* RbCuC2 (P4_2/mmc): DFT-r2SCAN field gradient Vzz (Rb) -1.03 ×10²¹ V/m², field gradient's asymmetry (Rb) 0.00, quadrupole coupling size (Rb) 3.33 MHz, highest NQR line (Rb) 1.67 MHz, field gradient Vzz (Cu) -18.9 ×10²¹ V/m², field gradient's asymmetry (Cu) 0.07
* K2NaH3 (P-3m1): DFT-r2SCAN quadrupole coupling size (Na) 1.37 MHz, highest NQR line (Na) 0.685 MHz
* La3MgAlSe7 (P6_3): r2SCAN+rVV10 shifted to the HSE06 gap refractive index at 589 nm (across c) 2.80, refractive index at 589 nm (along c) 2.77
* Ag3PbBr2F6 (C2/m): DFT-r2SCAN resistivity times mean free path along worst axis 110 ×10⁻¹⁶ Ω m², spin polarisation of current -58 %
* Fe2PtCu (Cmmm): DFT-r2SCAN mean Bader basin volume (Fe) 10.9 Å³, mean Bader basin volume (Pt) 18.0 Å³, mean Bader basin volume (Cu) 12.2 Å³
* tetragonal Pt3Al (P4/mbm): DFT-r2SCAN interband ε2 (0.5 eV) 55, interband ε2 (0.75 eV) 50, interband ε2 (1 eV) 36, interband ε2 (1.25 eV) 26, interband ε2 (1.5 eV) 23, interband ε2 (2 eV) 31
* C12H9BrO (Cc): r2SCAN+rVV10 energy of formation -0.04 eV per atom
* LiYNiGe (F-43m): DFT-r2SCAN energy of formation -0.57 eV per atom
* Hf4Mn3Co (P2/m): DFT-r2SCAN field gradient Vzz (Co) 1.65 ×10²¹ V/m², field gradient's asymmetry (Co) 0.39, quadrupole coupling size (Co) 16.7 MHz, highest NQR line (Co) 3.53 MHz
* Y4GeSbTe2 (P2/m): r2SCAN+rVV10 band centre from the Fermi level (filled shells, Sb 5s) -9.88 eV, electrons per atom (filled shells, Sb 5p) 3.9, band centre from the Fermi level (filled shells, Sb 5p) -2.91 eV, electrons per atom (filled shells, Te 5s) 1.6, band centre from the Fermi level (filled shells, Te 5s) -12.42 eV, electrons per atom (filled shells, Te 5p) 4.6
* LiTl2CuTe2 (Ibam): r2SCAN+rVV10 mean Bader basin volume (Li) 3.9 Å³, mean Bader basin volume (Tl) 32.3 Å³, mean Bader basin volume (Cu) 15.2 Å³, mean Bader basin volume (Te) 39.1 Å³
* Y2CoRhO6 (P2_1/c): r2SCAN+U shifted to the HSE06 gap refractive index at 589 nm (at 18° from c) 2.57, refractive index at 589 nm (at 17° from a) 2.60, refractive index at 589 nm (along b) 2.69
* C10H12MnN2O8S2 (P21/c): r2SCAN+rVV10 bulk modulus 27 GPa
* FrK2Au3Bi2 (R-3m): r2SCAN+rVV10 energy above hull 0.0 meV/atom, density 8.38 g/cm³, formation energy with spin-orbit coupling -0.391 eV/atom
* V2Fe3Al3 (Immm): DFT-r2SCAN plasma frequency 2.80 eV, rms Fermi velocity 2.85 ×10⁵ m/s, resistivity times mean free path 19.7 ×10⁻¹⁶ Ω m², lowest plasma frequency 0.89 eV, highest plasma frequency 3.87 eV, resistivity times mean free path along best axis 10.8 ×10⁻¹⁶ Ω m²
* TlAgTcCl6 (P-31c): r2SCAN+rVV10 mean electron mass 5.20 electron masses